Q: What does GLLB-SC give for B3 aluminum phosphide (-1.6% isotropic strain within the (111) plane)?
A: The electron band mass is 0.33 m_0.

Task: estimate the PBE+D3 result for InAlN2 (Cm) (+1.6% biaxial strain in the (001) plane).
Answer: electron band mass 0.15 m_0